First-principles data

a-InGaZnO₄ cooled at a rate of 270 × 10¹² K/s, O atom (of a hydroxyl; neighbours Zn at 2.09 Å (which has 4 O), In at 2.28 Å (6 O), In at 2.52 Å (6 O); H at 0.977 Å; 0.98 Å from the defect) at interstitial H (charge +1; as a hydroxyl; nearest metals Zn at 2.4 Å, Zn at 2.6 Å, In at 2.7 Å, Ga at 3.0 Å and In at 3.0 Å); HSE06 ΔSCF on r2SCAN geometries (remark: a learned potential made the glass; includes a lasting rearrangement of the glass; without the cell's charged background, about 0.2 eV higher per unit of positive charge); O 1s XPS binding energy shift vs. the mean over O atoms in the defect-free film 0.84 eV
amorphous SiO₂ with a surface Si-CH₃ density of 4.1 nm⁻², O atom (in OH; bonded to H, and to Si of the surface) of reacted OH (bonded to the surface, from which CH3 came loose), areal coverage of 0.69 per square nanometer; r2SCAN ΔSCF on r2SCAN+rVV10 geometries (remark: not checked against measurements; one small patch, and a learned potential made the glass; other products may be lower); ΔEB(O 1s) relative to O bound to 2 H in H₂O(g) -2.13 eV; initial-state contribution to the oxygen 1s chemical shift from oxygen with 2 bonded hydrogen neighbours in H₂O vapour 0.11 eV; O 1s final-state shift (screening part only) vs. O bonded to 2 H in H₂O(g) -2.24 eV
SiO₂ layer on the (110) surface of silicon, O atom (bonded to 1 H at 1.00 Å and 2 Si at 1.74 Å; bonded to the added H; 2.6 Å into the amorphous SiO2 from the interface) at interstitial H (charge +1; 3.0 Å into the amorphous SiO2 from the interface) in a stack; HSE06 ΔSCF (remark: atoms' shifts narrowly missed their lab check; one small model of the interface); oxygen 1s binding energy minus its average over the interior of the amorphous SiO₂ lacking the defect 3.21 eV
amorphous Al2O3 on monolayer MoS2, O atom (bonded to 2 Al at 1.71 to 1.87 Å with an angle of 90°; 0.0 Å from the defect's centre; 1.3 Å into the amorphous Al2O3 from the interface) at an O dangling bond (backed by one Al) (charge -1; 1.3 Å into the amorphous Al2O3 from the interface) in a stack; PBEsol ΔSCF on HSE06+D3(BJ) geometries (remark: atoms' shifts narrowly missed their lab check; one small model of the interface); oxygen 1s binding energy minus its average over the interior of the amorphous Al₂O₃ lacking the defect -2.39 eV; ΔE_init(O 1s) relative to the mean binding energy inside defect-free a-Al₂O₃ -1.71 eV; final-state contribution to the O 1s core-level shift relative to the mean line inside defect-free amorphous Al₂O₃ -0.68 eV
a-HfO₂ with OH coverage of 6.7 nm⁻², O atom (bonded to H and O, and to Hf of the surface; donating an H bond to O) of intact adsorbed H2O2, areal coverage of 0.84 per square nanometer; PBEsol ΔSCF on r2SCAN+rVV10 geometries (remark: not checked against measurements; one small patch, and a learned potential made the glass; less sure, as electrons probably drifted into a level that the hole pulls down); BE(O 1s) − BE(O 1s of O bonded to H and O in gaseous H₂O₂) -2.74 eV
a-ZrO₂/a-Al₂O₃ stack, O atom (bonded to 3 Al at 1.81 to 1.83 Å; 2.4 Å from the defect's centre; 3.9 Å into the amorphous Al2O3 from the interface) at an O vacancy (charge 0; 5.2 Å into the amorphous Al2O3 from the interface) in a stack; r2SCAN ΔSCF on HSE06 geometries (remark: atoms' shifts narrowly missed their lab check; one small model of the interface); XPS binding-energy shift of O 1s from the same atom's defect-free value 0.21 eV
alpha-Al₂O₃, oxygen vacancy (VO), charge -2, atom: O with 3 Al at 1.74 to 1.83 Å, 2.9 Å from the defect; PBEsol ΔSCF on r2SCAN geometries (remark: such values missed their lab check); binding-energy shift of the O 1s photoemission peak from its position in the defect-free material -2.11 eV
Ga₂O₃ (amorphous), O atom (of those within 4 Å) whose 1s level changes most at an O vacancy (charge +2); LAK ΔSCF on r2SCAN geometries (remark: not checked against measurements; a learned potential made the glass; without the cell's charged background, about 0.2 eV higher per unit of positive charge; some sites aren't minima in HSE06; some sites include a lasting rearrangement of the glass); mean shift in O 1s core-electron binding energy (ΔCEBE) across 16 sites, measured from the oxygen average in the defect-free film 0.43 eV; O 1s core-level binding energy shift relative to the O average in the defect-free film (minimum over 16 sites) -0.02 eV; ΔBE(O 1s) relative to the O mean in the defect-free film (max of 16 sites) 0.85 eV
a-In-Zn-O (cation ratio In:Zn = 2:1), O atom (neighbours Zn at 2.01 Å (which has 4 O), In at 2.11 Å (5 O), In at 2.11 Å (6 O); 2.48 Å from the defect) at an O vacancy holding one H (charge -1; as H on metal; the missing O was bonded to 3 In and 1 Zn; nearest metals Zn at 1.8 Å, In at 1.8 Å, In at 2.2 Å, Zn at 2.9 Å and In at 3.2 Å); HSE06 ΔSCF on r2SCAN geometries (remark: not checked against measurements; a learned potential made the glass; it may ionize in a larger cell; metals trap two of the electrons, and in HSE06 such forms are almost never as stable as charge +1; without the cell's charged background, about 0.2 eV higher per unit of positive charge); O 1s XPS binding energy shift vs. the mean over O atoms in the defect-free film -0.87 eV
silicon (100) surface (2×1) whose dimers each carry one hydrogen atom and one OH group, with all the groups on the same side of the row, O atom (in a molecule with no bond to the surface; bonded to C; accepting an H bond from O) of intact adsorbed HCOOH, areal coverage of 0.85 per square nanometer; PBEsol ΔSCF on r2SCAN+rVV10 geometries (remark: not checked against measurements; at best metastable, as a reacted form is lower; less sure, as electrons probably drifted into a level that the hole pulls down); chemical shift ΔEb of the oxygen 1s binding energy relative to oxygen bonded to carbon in HCOOH vapour -2.01 eV
a-In-Ga-O (cation ratio In:Ga = 1:1), O atom (neighbours In at 2.10 Å (which has 5 O), In at 2.22 Å (6 O), In at 2.30 Å (5 O), In at 2.35 Å (6 O); 2.99 Å from the defect) at an O vacancy holding one H (charge +1; as H on metal; the missing O was bonded to 2 In and 1 Ga; nearest metals In at 1.8 Å, In at 2.0 Å, Ga at 2.8 Å, In at 3.6 Å and Ga at 3.7 Å); LAK ΔSCF on r2SCAN geometries (remark: not checked against measurements; a learned potential made the glass; includes a lasting rearrangement of the glass; without the cell's charged background, about 0.2 eV higher per unit of positive charge); O 1s XPS binding energy shift vs. the mean over O atoms in the defect-free film -0.20 eV
amorphous In-Ga-Zn-O (In:Ga:Zn = 1:1:2), O atom (neighbours Ga at 1.82 Å (which has 4 O), Zn at 1.89 Å (3 O), In at 2.11 Å (6 O)), quenched structure 4, no defects; LAK ΔSCF on r2SCAN geometries (remark: not checked against measurements; a learned potential made the glass); O 1s XPS binding energy shift vs. the mean over O atoms in the defect-free film -0.16 eV